Q: What does PBEsol+D3(BJ) give for AgGaP$_2$S$_6$ in C2?
A: The mean electron effective mass is 0.34 electron masses.

Q: What does v2-sregTM give for SrNiSiN(100) in P4/nmm (7.5 Å thick film)?
A: The density of states within about 0.2 eV of the Fermi level is 0.273 states/eV per atom.

Q: What does HSE06 give for Li$_2$TlCl$_3$(010) in Immm (5.1 Å thick film)?
A: The calculated smallest direct gap is 5.559 eV.

Task: estimate the r2SCAN result for Cd substituting for In in TiAl3-type Pd3In in I4/mmm (1 in 8).
Answer: density of states within about 0.4 eV of the Fermi level 0.517 states/eV per atom

Task: estimate the HSE06 result for K$_4$BiSb$_3$S$_4$Se$_4$ in Cm (remark: doubtful: it includes the strain energy of another functional's geometry).
Answer: energy of mixing from KBiSSe and KSbSSe in the Cm structure 5.964 meV/atom

Q: What does r2SCAN+rVV10 give for Fe$_2$CoNi$_4$ in I4/mmm?
A: The net magnetic moment is 1.45 μB per atom.

Q: What does r2SCAN+rVV10 give for Pt substituting for Ru in MgSc3Ru2 in P4/mmm (1 in 8)?
A: The substitution energy is -1.55 eV.

Task: estimate the PBEsol result for Sr$_4$Ag$_4$TeS$_3$Br$_4$ in I4mm.
Answer: hole mass (harmonic mean over directions) 0.584 m_e

Task: estimate the PET-OMat-S (machine-learned potential) result for Ba$_2$TiSe$_4$ in I4/mmm.
Answer: bulk modulus 46 GPa

Task: estimate the vdW-DF result for Ba$_6$Mg$_2$In(010) in Fmmm (14.9 Å thick film).
Answer: work function 0.40 eV

Q: What does r2SCAN give for Mg$_4$Hf$_4$Cu$_3$AgZn$_4$ in P-43m (remark: doubtful)?
A: The density of states within about 0.4 eV of the Fermi level is 0.358 states/eV per atom.

Q: What does HSE06 give for Ge substituting for V in AlVO4 in F-43m (1 in 4) (remark: doubtful: it includes the strain energy of another functional's geometry)?
A: The substitution energy is 6.03 eV.

Task: estimate the WC result for a 2D slab of Bi$_2$OS$_2$.
Answer: electron affinity 3.23 eV

Q: What does BEEF-vdW give for BaMgAsH(100) in P4/nmm (11.0 Å thick film)?
A: The surface energy is 0.77 J/m².

Q: What does rev-vdW-DF2 give for Ga$_3$Al$_2$N$_3$As$_2$ in R3m?
A: The density of states within about 0.4 eV of the Fermi level is 0.128 states/eV per atom.

Task: estimate the MACE-MPA-0+D3(BJ) (machine-learned potential) result for InAlCl$_6$ in C2.
Answer: volume 25.0 Å³ per atom

Task: estimate the r2SCAN0 result for lanthanum-site hafnium (7-fold site) in X1-La$_2$SiO$_5$ (site fraction 1/8) (remark: doubtful: the result may have an error that comes from the set-up or the analysis).
Answer: largest spin moment on one atom 0.145 μB

Q: What does MS1 give for SrScP(100) in P4/nmm (22.9 Å thick film)?
A: The density of states within about 0.2 eV of the Fermi level is 0.755 states/eV per atom.

Q: What does r2SCAN give for HgP$_2$ in P4$_3$2$_1$2?
A: The calculated band gap is 1.46 eV.

Task: estimate the HSE06+D3(BJ) result for sulfur-site bromine (site 1 of 5) in ZrSn$_3$S$_5$Te$_3$ in P3m1 (site fraction 1/15).
Answer: substitution energy -0.16 eV

Q: What does r2SCAN+rVV10 give for SrGe$_2$P$_2$ in R-3m?
A: The formation energy is -0.48 eV per atom.

Task: estimate the HSE06+D3(BJ) result for a neutral vacant indium site in InTeI in C2/m (36-atom supercell, elemental reference states) (remark: doubtful: it includes the strain energy of another functional's geometry).
Answer: formation energy 3.03 eV

Q: What does r2SCAN give for Zr6RuSi2 in P-62m?
A: The lattice constant a is 7.579 Å, the lattice constant c is 3.564 Å, the density is 6.599 g/cm³, the mean distance to the nearest neighbour is 2.776 Å and the mean distance from Si to its 9 nearest neighbours is 2.883 Å.

Task: estimate the vdW-DF3-opt1 result for silver-site copper in Y$_5$Rh$_2$Ag in Fmmm (site fraction 1/4) (remark: doubtful: it includes the strain energy of another functional's geometry).
Answer: substitution energy 0.50 eV

Task: estimate the PBEsol result for neutral antisite molybdenum on the ruthenium sublattice (8-fold site) in Mo$_2$Ru$_4$CuAl in R-3m (simulation box of 32 atoms).
Answer: density of states within about 0.4 eV of the Fermi level 0.488 states/eV per atom

Q: What does PBEsol give for GdPd2In in Fm-3m?
A: The calculated band gap is 0.00 eV.

Task: estimate the PBEsol result for Cu2ICl in P-4m2.
Answer: highest zone-centre vibration of the computed cell 217.8 cm⁻¹

Q: What does mBEEF give for La4Bi3Te in I4/mmm (remark: doubtful: it includes the strain energy of another functional's geometry)?
A: The formation energy is -1.35 eV per atom.

Task: estimate the WC result for W$_5$Mo$_3$(110) in P4/mmm (11.1 Å thick film).
Answer: work function 4.40 eV

Task: estimate the HSE06 result for CsAgTeCl6 in P312.
Answer: calculated band gap 3.74 eV

Task: estimate the EV93 result for neutral antisite gallium on the aluminum sublattice (site 3 of 3) in Ga$_3$Al$_3$AsSb$_5$ in P3m1 (simulation box of 36 atoms).
Answer: calculated widest gap near the Fermi level 0.347 eV and calculated gap between filled and empty levels 0.347 eV

Task: estimate the HSE12s result for Sb substituting for Pd in L12 PdCu3 in Pm-3m (1 in 8).
Answer: density of states within about 0.4 eV of the Fermi level 0.206 states/eV per atom